gas-phase dissociative electron attachment e⁻ + nBuOH → CH3CH2CH2CHOH + H⁻, parent molecule: 1-butanol by ωB97M-V//ωB97X-D3(BJ) (remark: not checked against measurements) → thermochemical threshold energy at 0 K 3.23 eV
interstitial H at the coincidence interface of Si-terminated CoSi2(111) with β-Si3N4(0001), preferred interstitial site, one solute in every 0.49 nm², 4:1 surface cells coincident, 0° twist, Si3N4 lattice strained by -1.2% and -1.2% by r2SCAN meta-GGA (remark: not checked against measurements; an idealized interface, with no sites tried inside the Si3N4) → segregation energy from an interstitial site in bulk CoSi2 (negative if bound) -1.54 eV
F-43m 3C-SiC with 1.56% As occupancy of the Si site (7.6×10²⁰ cm⁻³), neutral dopants arranged periodically, fixed undoped r2SCAN cell, without spin-orbit interaction by r2SCAN meta-GGA (remark: not checked against measurements) → Fermi level above the conduction band edge (undoped host with as many electrons in rigid bands) 0.421 eV, density of states at the Fermi level (undoped host with as many electrons in rigid bands) 2.9e+21 per eV per cm³
SiO2 on Si(001), Si atom (bonded to 3 Si at 2.35 to 2.40 Å; 0.0 Å from the defect's centre; 0.4 Å into the Si from the interface) at a Si dangling bond (backed by three Si, a model of the Pb1 centre) (charge -1; 0.4 Å into the Si from the interface) in a stack by r2SCAN ΔSCF on HSE06 geometries (remark: atoms' shifts narrowly missed their lab check; one small model of the interface; the frozen core made Si's shifts 12% too large in test molecules) → core-level Si 2p binding-energy shift (relative to the same atom without the defect) -1.70 eV
rhodium silicide RhSi (Pnma), N at an interstitial site (N_i), in equilibrium with N2 at 1 bar, compound phases excluded by PBEsol on rescaled r2SCAN geometries (remark: not checked against measurements) → log10 of the solubility in N atoms per host atom (100 °C) -31.7, log10 of the solubility in N atoms per host atom (400 °C) -19.8, log10 of the solubility in N atoms per host atom (800 °C) -14.2
RhCl3/HCHO thermal ALD process for Rh on Rh(111), doses: 10 Pa for 2 s then 100 Pa for 10 s, with 5 s purges by a mean-field microkinetic model on rev-vdW-DF2 (worse than guessing on published processes) (remark: this model missed its lab check; unlimited, CVD-like growth from an endless supply of gas; growth may be false, as a reactant would probably just condense) → net Rh growth per cycle (300 °C) 4.6 atoms/nm², net Rh growth per cycle (400 °C) 85 atoms/nm²
Ag (Fm-3m), unsupported (111) film with a thickness of 3.08 nm, made, number of atomic layers N = 13 by RPBE on rescaled r2SCAN geometries (remark: not checked against measurements) → excess energy over the bulk crystal (0 K) 0.040 eV/atom, excess energy per nominal surface area (0 K) 0.54 J/m²
Si(110) surface covered with adsorbed chlorine, reaction SiH3(g) + Cl* → SiH3Cl(g) (abstraction by a radical) at a surface Si atom, A = 1.25 nm² per surface cell by transition-state theory on HSE06-D3(BJ)//r2SCAN+rVV10 with a ωB97M-V cluster correction (remark: r2SCAN+rVV10 missed its lab check on barriers; a barrierless path may exist; includes the strain of a crowded layer) → log10 of the rate of crossing the barrier in s⁻¹ (from the gas at 1 Torr, per free site, 400 °C) 3.2, log10 of the rate of crossing the barrier in s⁻¹ (from the gas at 1 Torr, per free site, 600 °C) 3.5, log10 of the rate of crossing the barrier in s⁻¹ (from the gas at 1 Torr, per free site, 800 °C) 3.7, log10 of the rate of crossing the barrier in s⁻¹ (from the gas at 1 Torr, per free site, 1000 °C) 3.9
splitting of a free [InBr3]2 molecule into two separate InBr3 monomers by B2GP-PLYP-D3(BJ)//ωB97X-D3(BJ) (remark: not checked against measurements) → bond dissociation energy at 0 K 1.34 eV
bixbyite O3Y2, pair made of a native O interstitial and Si on the Y site (O_i–Si_Y), charge -1, on the Y site with 6 O at 2.25 to 2.33 Å, atom: Si with 4 O at 1.63 to 1.66 Å, part of the defect by r2SCAN meta-GGA → Bader charge of Si (ground state) 3.17 e
amorphous Si3N4, surface groups: 4.3 NH2/nm² + 4.3 NH/nm², reaction [C7H5O2]* + HfCl4 → Cl* + [C7H5O2]HfCl3 at a full inhibitor layer of benzoic acid (bound by PhCOOH + NH2* → C7H5O2* + NH3; 4.3 per nm²), less one molecule per cell,, A = 1.16 nm² per cell by r2SCAN+rVV10 (remark: not checked against measurements; its edge-sharing tetrahedra may be unusually reactive; one patch of a glass that a learned potential made; the slab has a lower form) → transition-state energy (relative to the separated reactants) 1.30 eV, activation barrier (from the adsorbed state) 1.91 eV, reaction energy (from the separated reactants to the adsorbed products) 0.05 eV, reaction energy (from the separated reactants to the separated products) 0.30 eV
aqueous-phase oxidation of GeH2(SiH3)-SiH3 (a cluster representing SiGe) at the Ge-Si bond by the HO2⁻ ion, multistep oxidation pathway, [etchant] = 1 M, without additional explicit water by ωB97M-V/C-PCM//B3LYP-D4 (remark: this method missed its lab check; with so few waters the separated reactants lie too high, so the etchant seems too reactive) → Gibbs energy of the reactant complex relative to the separated reactants (25 °C) 29.6 kJ/mol, Gibbs energy of the first transition state relative to the separated reactants (Si-O forms, 25 °C) 25.1 kJ/mol, Gibbs energy of the intermediate relative to the separated reactants (with the bond whole, 25 °C) -49.9 kJ/mol, Gibbs energy of the second transition state relative to the separated reactants (Ge-O forms, Ge-Si breaks and O-O breaks, 25 °C) -17.0 kJ/mol, Gibbs energy of the product complex relative to the separated reactants (25 °C) -444.9 kJ/mol
electron-attachment-induced cleavage of vapor-phase WHCl5 into neutral WCl5 and the atomic hydrogen anion by r2SCAN-D4//ωB97X-D3(BJ) (remark: not checked against measurements) → thermochemical threshold energy at 0 K 0.76 eV
free-standing HfO2 slab (parent phase: tetragonal P42/nmc, orientation: (100), cation layers: 8), Miller indices referred to a 3.6 × 3.6 × 5.2 Å cell, 1 H2O adsorbed per 37 Å² surface cell on each side by r2SCAN on r2SCAN+rVV10 geometries (remark: the same calculation in r2SCAN+rVV10 missed its lab check; it may have no barrier to the lower form; only metastable) → surface energy (mean of both faces, relative to the crystal and free H2O at 0 K) 0.73 J/m²
bcc Fe (Im-3m), Fe migration by the vacancy mechanism, path: a nearest-neighbour hop by RPBE (remark: this method missed its lab check) → migration barrier at a hydrostatic volume change of -1.5% 0.669 eV, migration barrier at a hydrostatic volume change of +1.5% 0.627 eV, migration barrier at -2% biaxial strain in the (110) plane in the most favourable orientation 0.598 eV, migration barrier at +2% biaxial strain in the (110) plane in the most favourable orientation 0.532 eV, migration barrier at -1% strain under uniaxial stress along [100] in the most favourable orientation 0.654 eV, migration barrier at +1% strain under uniaxial stress along [100] in the most favourable orientation 0.645 eV
reaction MoH(NH2)Cp2* → Mo(NH2)Cp2* + H* on Mo/N-terminated β-Mo2N(001) by harmonic transition-state theory on rev-vdW-DF2 (remark: this method missed its lab check on barriers) → log10 of the forward rate constant in s⁻¹ (200 °C) 8.5, log10 of the forward rate constant in s⁻¹ (300 °C) 9.3, log10 of the forward rate constant in s⁻¹ (400 °C) 9.9, log10 of the backward rate constant in s⁻¹ (300 °C, per site at unit coverages) 9.7